Computed values

[PBE0-D3(BJ)//ωB97X-D3(BJ)] gas-phase ion-pair formation e⁻ + CoCp(CO)(NH3) → CoCp(NH3)⁻ (as loosely held pieces) + CO⁺ + e⁻ (remark: not checked against measurements; the double hybrid and the other functionals disagree; a ground state's spin is unsure; a structure keeps a stray imaginary mode): thermochemical threshold energy at 0 K = 15.69 eV